Formula	Space group	Case	Method	Result
NbIrZn	P-62m	(20-21) surface	r2SCAN meta-GGA	surface energy σ 2.2 J/m2
IGZO (ZnInGaO₄)	P2/m	-	HSE06 hybrid DFT	magnetization M 0.0 μB/atom